DFT results

| Compound | Space group | experiment | Method | Result |
|---|---|---|---|---|
| InHfSe₃ | P-3m1, No. 164 | - | HSE06 | theoretical minimum direct energy gap 2.05 eV |
| K₂MgCrF₆ | P4/mbm, No. 127 | - | r2SCAN+U | theoretical minimum direct energy gap 1.62 eV |
| Tl₂AgBSe₄ | Cm, No. 8 | - | HSE06 | theoretical minimum direct energy gap 1.75 eV |
| Rb₃W₂Cl₉ | P6₃/mmc, No. 194 | - | HSEsol | theoretical minimum direct energy gap 2.04 eV; theoretical E_g^SOC 1.85 eV; ρ 4.16 g/cc; ΔE vs. competing phases 28 meV/atom |
| CeFeO₃ | Pnma, No. 62 | - | r2SCAN | theoretical minimum direct energy gap 0.45 eV |
| LaB₂O₄Cl | P-1, No. 2 | - | HSE06 | theoretical minimum direct energy gap 6.66 eV |
| MgAl₂H₈ | P1, No. 1 | - | HSE06 | theoretical minimum direct energy gap 4.43 eV |
| NaAcSe₂ | P-3m1, No. 164 | - | HSE06 | theoretical minimum direct energy gap 3.38 eV |
| KLiS₂O₇ | P1, No. 1 | - | HSE06 | theoretical minimum direct energy gap 7.15 eV |
| BaPa2O6 | P63/mmc | - | r2SCANh | theoretical minimum direct energy gap 4.66 eV; ρ 8.69 g/cc; ΔE vs. competing phases 19 meV/atom |
| SiBr₂F₂ | Fdd2, No. 43 | - | HSE06 | theoretical minimum direct energy gap 6.27 eV |
| NaAuF4 | P4/mcc | - | HSE06 | theoretical minimum direct energy gap 4.08 eV |
| P₄N₂H₄S₅ | P1, No. 1 | - | HSE06 | theoretical minimum direct energy gap 3.53 eV |
| LiLu₂SbO₆ | P1, No. 1 | - | HSE06 | theoretical minimum direct energy gap 5.36 eV; ρ 7.30 g/cc; ΔE vs. competing phases 33 meV/atom |
| TlInMo₂O₈ | P-3m1, No. 164 | - | HSE06 | theoretical minimum direct energy gap 5.38 eV |
| KPF₆ | I4/m, No. 87 | KPF6 (phase not stated): density = 2.55 g/cm³ (298 K) | r2SCAN0 | theoretical minimum direct energy gap 11.10 eV; ρ 2.18 g/cc; ΔE vs. competing phases 23 meV/atom |
| Ca₂BN₂(N₃) | C2/m, No. 12 | - | HSE06 | theoretical minimum direct energy gap 4.06 eV; ρ 2.15 g/cc |
| Cs₂Au₂SnS₄ | Fddd, No. 70 | - | HSEsol | theoretical minimum direct energy gap 3.16 eV; theoretical E_g^SOC 2.94 eV; ρ 5.57 g/cc; ΔE vs. competing phases -25 meV/atom |
| Mn2Zn4As2Te3 | I-4m2 | - | HSE06 | theoretical minimum direct energy gap 1.35 eV |
| LiTl₃F₆ | Fm-3m, No. 225 | - | HSE06 | theoretical minimum direct energy gap 4.52 eV; ρ 7.67 g/cc |
| AgCdF₄ | I4/mcm, No. 140 | - | r2SCAN | theoretical minimum direct energy gap 1.37 eV |
| Na₃BAs₂ | Ibam, No. 72 | - | HSE06 | theoretical minimum direct energy gap 1.78 eV |
| AgBiCdSe₃ | Cmcm, No. 63 | - | HSE06 | theoretical minimum direct energy gap 0.42 eV |
| SrZn2As2 | P-3m1 | - | HSE06 | theoretical minimum direct energy gap 1.19 eV |